| compound | symmetry | system | theory | remark | result |
|---|---|---|---|---|---|
| baddeleyite-type hafnium oxide | - | As_O, charge 0, spin 1/2, on the O site with 3 Hf at a mean 2.08 Å, about C1 symmetry, nucleus: Hf with 6 O at 2.06 to 2.28 Å and 1 As at 2.50 Å, 2.5 Å from the atom with the most spin | r²SCAN on HSE06 geometries | this charge is never the stable one | Voronoi spin population of the atom 0.070 electrons |
| 4H-silicon carbide | P63mc | Ti_i, 4H polytype, charge +3, spin 1/2, about Cs symmetry, nucleus: C with 4 Si at 1.84 to 1.89 Å, 3.92 Å from the atom with the most spin | r²SCAN on HSE06 geometries | a mean over unlike nuclei or directions | Voronoi spin population of the atom 0.011 electrons |
| diamond cubic silicon | Fd-3m | Ga_Si–Fe_i center, charge 0, spin 3/2, about C3v symmetry, nucleus: Si with 3 Si at 2.35 to 2.39 Å, 1 Ga at 2.44 Å and 1 Fe at 2.69 Å, 2.69 Å from the atom with the most spin, mean of 3 alike | PBEsol on HSE06 geometries | - | Voronoi spin population of the atom 0.041 electrons |
| zinc-blende SiGe | - | C_i, an ordered alloy, charge +1, spin 1/2, about C2v symmetry, nucleus: C with 2 Si at 1.84 Å and 1 Ge at 1.88 Å, part of the defect and with the most spin | PBEsol on HSE06 geometries | sensitive to the k-mesh | Voronoi spin population of the atom 0.200 electrons |
| β-silicon nitride | - | Al_Si, charge 0, spin 1/2, about Cs symmetry, nucleus: Si with 4 N at 1.73 to 1.74 Å, 4.25 Å from the atom with the most spin, mean of 2 alike | DD-PBE0 on HSE06 geometries | - | Voronoi spin population of the atom 0.000 electrons |
| quartz (silica) | P3221 | Zr_Si–Vac_O center, charge -1, spin 1/2, about C1 symmetry, nucleus: Si with 4 O at 1.58 to 1.63 Å, 3.27 Å from the atom with the most spin | DFT-HSE06 | - | Voronoi spin population of the atom 0.007 electrons; spin-up minus spin-down s occupation in the atom's PAW sphere 0.002 electrons; Np↑ − Np↓ in the atom's PAW sphere 0.002 electrons; atomic d spin population ρd (PAW sphere) 0.001 electrons |